crystal & case & functional & remark & through-thickness electric field in the film (positive along P, negative against it) [MV/cm] \\
\hline
a shorted capacitor of polar (Pca21) ZrO2 (001) between W(110) electrodes & 8 cation planes thick, bcc W strained to fit the film, abrupt single-domain model, polarization counted from cubic fluorite, with 1/2 F added for each outermost cation at its top interface, polarized toward the top interface & r2SCAN+rVV10 & not checked against measurements & 0.9 \\
tetragonal (P4mm) PbZr$_{0.5}$Ti$_{0.5}$O$_{3}$(001) sandwiched between short-circuited Rh(001) electrodes & thickness 17 cation planes, (Zr,Ti)O$_{2}$ terminal planes, ordered Zr/Ti alloy, electrode fcc Rh matched to the film lattice, ideal abrupt monodomain model & PBEsol on r2SCAN+rVV10 geometries & not checked against measurements; the electrode is strained by up to 6.0% & -2.6 \\
MFM capacitor at V = 0 (film: Pca21 Hf$_{0.5}$Zr$_{0.5}$O$_{2}$ (001), both electrodes: TiB$_{2}$ (0001) with Ti termination) & single-domain ordered-alloy film of 8 cation layers, abrupt interfaces, AlB$_{2}$-type TiB$_{2}$ coherently strained to the film, cubic fluorite as the polarization reference & PBEsol on r2SCAN+rVV10 geometries & not checked against measurements; a band edge is near the Fermi level in r2SCAN+rVV10, so carriers may spill into the film & -3.2 \\
MFM capacitor at 0 V (ferroelectric: Pca21 Hf$_{0.5}$Zr$_{0.5}$O$_{2}$ (111), both electrodes: Ir (111)) & 6 cation planes thick, ordered alloy, fcc Ir strained to fit the film, abrupt single-domain model, polarization counted from cubic fluorite, with 1/2 O added for each outermost cation at its top interface, polarized away from the top interface & r2SCAN+rVV10 & not checked against measurements & -4.1 \\